Calculations on monoclinic CaLaF5 (calcium lanthanum fluoride) (C2/c) with DFT (r2SCAN) yield a ΔHf of -4.25 eV per atom.

With r2SCAN+rVV10, we obtain for HF (Cmcm) a ΔHf of -1.63 eV per atom.

With DFT (r2SCAN), we obtain for Ag12Ga6Sn (R-3) a ΔHf of 0.05 eV per atom.

With DFT (r2SCAN), we obtain for monoclinic La4AgC (lanthanum silver carbide) (C2/c) a ΔHf of -0.12 eV per atom.